Formula	System	Functional	Remark	Result
La-doped zinc-blende ZnO (4.17% of cation sites) with 2.08% compensating cation vacancies	0 GPa, Zn$_{45}$La$_2$O$_{48}$ quasirandom supercell, single configuration	LDA	not checked against measurements	total energy relative to the wurtzite structure 12.2 meV per formula unit
C diffusion along the coincidence interface of Cu(111) with N-terminated WC-type TaN(0001)	matched at 4:3 surface cells, rotated by 30°, TaN strained by -0.6% and -0.6%	GGA-PBEsol	the same calculation in r2SCAN missed its lab check; an idealized interface	relative energy of substitutional C, referenced to the most stable C state there 0.00 eV; relative energy of interstitial C, referenced to the most stable C state there 0.25 eV
amorphous In-Zn-O with In:Zn = 2:1	O atom (bonded to 3 In and 1 Zn; 3.51 Å from the defect) (the higher in coupling of 2 such) at an O vacancy holding one H (charge -1; as H on metal; the missing O was bonded to 3 In; nearest metals In at 1.8 Å, In at 2.1 Å, In at 2.7 Å, In at 3.5 Å and In at 3.6 Å)	r²SCAN	such values missed their lab check; a learned potential made the glass; it may ionize in a larger cell; metals trap two of the electrons, and in HSE06 such forms are almost never as stable as charge +1	¹⁷O quadrupole coupling constant (C_Q) 3.33 MHz; asymmetry parameter η of the electric field gradient tensor 0.70
cubic CdTe	Ag-for-Cd substitution paired with an In-for-Cd substitution, charge 0, atom: Ag with 4 Te at 2.78 to 2.82 Å, part of the defect	r2SCAN ΔSCF	such values missed their lab check, which had only other elements	Ag 3d core-level binding energy shift relative to substitutional Ag on the Cd site in charge state -1 0.32 eV; initial-state contribution to the Ag 3d core-level shift relative to substitutional Ag on the Cd site in charge state -1 0.33 eV; final-state contribution to the Ag 3d core-level shift relative to Ag on the Cd site in charge state -1 -0.01 eV